First-principles data

compound; theory; remark; reaction energy (each species adsorbed separately) [eV]
reaction of adsorbed cyclo[CCH(O)CH₂CH₂CCHCH₂CH₂] with adsorbed O to adsorbed cyclo[CCH(O)CH₂CH₂CCHCH₂CH] and OH on Ru(0001); RPBE//rev-vdW-DF2; not checked against measurements; 0.44